Computed values

Q: What does LAK on r2SCAN geometries give for an In atom (neighbours O at 2.05, 2.10, 2.14, 2.25 and 2.29 Å; H at 1.97 Å; nearest metal Ga at 2.96 Å; 1.97 Å from the defect) at an O vacancy holding two H (charge 0; as two H on metals; the missing O was bonded to 3 In and 1 Zn; nearest metals Zn at 1.9 Å, In at 2.2 Å, In at 2.2 Å, In at 2.3 Å and Ga at 3.1 Å) in InGaZnO4 quenched into the amorphous state at 3 K ps⁻¹ (remark: such values missed their lab check, which had only other elements; a learned potential made the glass)?
A: The QCC C_Q for In-115 is -154 MHz and the electric-field-gradient (EFG) asymmetry η is 0.31.